Crystal; Space group; Theory; Interband ε2 (3 eV); Interband ε2 (5 eV)
BiCrSe₂; R3̄m; r2SCAN+rVV10; 13; 7.1